HSE06 on r2SCAN geometries run on amorphous InGaZnO4, O atom (bonded to 2 In and 1 Zn; 3.64 Å from the defect) at an O vacancy holding one H (charge +1; as H on metal; the missing O was bonded to 3 In and 1 Zn; nearest metals In at 2.1 Å, In at 2.3 Å, In at 2.4 Å, Zn at 2.4 Å and Zn at 3.0 Å) (remark: such values missed their lab check; a learned potential made the glass) finished: ¹⁷O quadrupole coupling C_Q (eQV_zz/h) = 5.09 MHz